DFT results

Zn3LaAs3 in Pnma, orthorhombic
functional: r2SCAN
vib. free energy (50 K): 25 meV per atom
vib. free energy (100 K): 20 meV per atom
vib. free energy (200 K): -4 meV per atom
vib. free energy (298 K): -38 meV per atom
vib. free energy (600 K): -188 meV per atom
vib. free energy (1000 K): -446 meV per atom

Pd3Li4KF12 in Im-3, cubic
functional: r2SCAN
vib. free energy (50 K): 52 meV per atom
vib. free energy (100 K): 50 meV per atom
vib. free energy (200 K): 39 meV per atom
vib. free energy (298 K): 19 meV per atom
vib. free energy (600 K): -80 meV per atom
vib. free energy (1000 K): -269 meV per atom

FeSeO4F in C2/c, monoclinic
functional: r2SCAN+U
vib. free energy (50 K): 71 meV per atom
vib. free energy (100 K): 70 meV per atom
vib. free energy (200 K): 60 meV per atom
vib. free energy (298 K): 43 meV per atom
vib. free energy (600 K): -44 meV per atom
vib. free energy (1000 K): -214 meV per atom

X2-Sc2SiO5 in C2/c
functional: r2SCAN
vib. free energy (50 K): 82 meV per atom
vib. free energy (100 K): 81 meV per atom
vib. free energy (200 K): 75 meV per atom
vib. free energy (298 K): 62 meV per atom
vib. free energy (600 K): -11 meV per atom
vib. free energy (1000 K): -160 meV per atom

T′-phase CuNd2O4
functional: r2SCAN
vib. free energy (50 K): 54 meV per atom
vib. free energy (100 K): 52 meV per atom
vib. free energy (200 K): 40 meV per atom
vib. free energy (298 K): 21 meV per atom
vib. free energy (600 K): -78 meV per atom
vib. free energy (1000 K): -266 meV per atom

GaBaTeO6 in P-31c, trigonal
functional: r2SCAN
vib. free energy (50 K): 61 meV per atom
vib. free energy (100 K): 58 meV per atom
vib. free energy (200 K): 46 meV per atom
vib. free energy (298 K): 26 meV per atom
vib. free energy (600 K): -72 meV per atom
vib. free energy (1000 K): -258 meV per atom

double perovskite MgLa2GeO6
functional: r2SCAN
vib. free energy (50 K): 63 meV per atom
vib. free energy (100 K): 62 meV per atom
vib. free energy (200 K): 52 meV per atom
vib. free energy (298 K): 35 meV per atom
vib. free energy (600 K): -55 meV per atom
vib. free energy (1000 K): -229 meV per atom

SnCu2Te3 in Imm2, orthorhombic
functional: r2SCAN+rVV10
vib. free energy (50 K): 21 meV per atom
vib. free energy (100 K): 14 meV per atom
vib. free energy (200 K): -13 meV per atom
vib. free energy (298 K): -52 meV per atom
vib. free energy (600 K): -215 meV per atom
vib. free energy (1000 K): -490 meV per atom

ZnTi2N MAX phase
functional: r2SCAN
vib. free energy (50 K): 57 meV per atom
vib. free energy (100 K): 55 meV per atom
vib. free energy (200 K): 44 meV per atom
vib. free energy (298 K): 24 meV per atom
vib. free energy (600 K): -73 meV per atom
vib. free energy (1000 K): -258 meV per atom

AsOF3 in P1
functional: r2SCAN+rVV10
vib. free energy (50 K): 71 meV per atom
vib. free energy (100 K): 68 meV per atom
vib. free energy (200 K): 56 meV per atom
vib. free energy (298 K): 38 meV per atom
vib. free energy (600 K): -55 meV per atom
vib. free energy (1000 K): -231 meV per atom

hexagonal ZrO
functional: r2SCAN
vib. free energy (50 K): 62 meV per atom
vib. free energy (100 K): 61 meV per atom
vib. free energy (200 K): 53 meV per atom
vib. free energy (298 K): 38 meV per atom
vib. free energy (600 K): -46 meV per atom
vib. free energy (1000 K): -214 meV per atom

Ba2YCr3O7 in Pmmm
functional: r2SCAN+U
vib. free energy (50 K): 56 meV per atom
vib. free energy (100 K): 54 meV per atom
vib. free energy (200 K): 44 meV per atom
vib. free energy (298 K): 25 meV per atom
vib. free energy (600 K): -71 meV per atom
vib. free energy (1000 K): -254 meV per atom

Cd2PCl2 in P21/c, monoclinic
functional: r2SCAN
vib. free energy (50 K): 28 meV per atom
vib. free energy (100 K): 22 meV per atom
vib. free energy (200 K): -3 meV per atom
vib. free energy (298 K): -39 meV per atom
vib. free energy (600 K): -191 meV per atom
vib. free energy (1000 K): -452 meV per atom

ZrMg4N4 in P-1, triclinic
functional: r2SCAN
vib. free energy (50 K): 70 meV per atom
vib. free energy (100 K): 69 meV per atom
vib. free energy (200 K): 62 meV per atom
vib. free energy (298 K): 49 meV per atom
vib. free energy (600 K): -28 meV per atom
vib. free energy (1000 K): -186 meV per atom

PtCa2N2 in I4/mmm, tetragonal
functional: r2SCAN
vib. free energy (50 K): 52 meV per atom
vib. free energy (100 K): 50 meV per atom
vib. free energy (200 K): 37 meV per atom
vib. free energy (298 K): 15 meV per atom
vib. free energy (600 K): -90 meV per atom
vib. free energy (1000 K): -287 meV per atom

Ni(NO3)3 in Ima2
functional: r2SCAN+U
vib. free energy (50 K): 102 meV per atom
vib. free energy (100 K): 100 meV per atom
vib. free energy (200 K): 89 meV per atom
vib. free energy (298 K): 72 meV per atom
vib. free energy (600 K): -10 meV per atom
vib. free energy (1000 K): -167 meV per atom

K2Se2O7 in C2/c, monoclinic
functional: r2SCAN
vib. free energy (50 K): 65 meV per atom
vib. free energy (100 K): 61 meV per atom
vib. free energy (200 K): 46 meV per atom
vib. free energy (298 K): 23 meV per atom
vib. free energy (600 K): -84 meV per atom
vib. free energy (1000 K): -280 meV per atom

Sr2Cu(BO3)2 in P21/c
functional: r2SCAN
vib. free energy (50 K): 87 meV per atom
vib. free energy (100 K): 85 meV per atom
vib. free energy (200 K): 76 meV per atom
vib. free energy (298 K): 59 meV per atom
vib. free energy (600 K): -23 meV per atom
vib. free energy (1000 K): -183 meV per atom

Ba2Si5N8 in Pmn21
functional: r2SCAN
vib. free energy (50 K): 96 meV per atom
vib. free energy (100 K): 95 meV per atom
vib. free energy (200 K): 89 meV per atom
vib. free energy (298 K): 77 meV per atom
vib. free energy (600 K): 11 meV per atom
vib. free energy (1000 K): -127 meV per atom

cubic perovskite NiKF3
functional: r2SCAN+U
vib. free energy (50 K): 44 meV per atom
vib. free energy (100 K): 41 meV per atom
vib. free energy (200 K): 28 meV per atom
vib. free energy (298 K): 5 meV per atom
vib. free energy (600 K): -106 meV per atom
vib. free energy (1000 K): -312 meV per atom

thallium jarosite (TlFe3S2O14H6)
functional: r2SCAN+U
vib. free energy (50 K): 133 meV per atom
vib. free energy (100 K): 132 meV per atom
vib. free energy (200 K): 124 meV per atom
vib. free energy (298 K): 110 meV per atom
vib. free energy (600 K): 39 meV per atom
vib. free energy (1000 K): -103 meV per atom

BiAl2P in I-42d, tetragonal
functional: r2SCAN+rVV10
vib. free energy (50 K): 43 meV per atom
vib. free energy (100 K): 39 meV per atom
vib. free energy (200 K): 23 meV per atom
vib. free energy (298 K): -2 meV per atom
vib. free energy (600 K): -121 meV per atom
vib. free energy (1000 K): -337 meV per atom

Sr2CsCl5 in Immm, orthorhombic
functional: r2SCAN+rVV10
vib. free energy (50 K): 22 meV per atom
vib. free energy (100 K): 16 meV per atom
vib. free energy (200 K): -9 meV per atom
vib. free energy (298 K): -47 meV per atom
vib. free energy (600 K): -204 meV per atom
vib. free energy (1000 K): -473 meV per atom

ordered Ba0.5Sr0.25Ca0.25O in P2/m, monoclinic
functional: r2SCAN
vib. free energy (50 K): 36 meV per atom
vib. free energy (100 K): 33 meV per atom
vib. free energy (200 K): 16 meV per atom
vib. free energy (298 K): -11 meV per atom
vib. free energy (600 K): -136 meV per atom
vib. free energy (1000 K): -361 meV per atom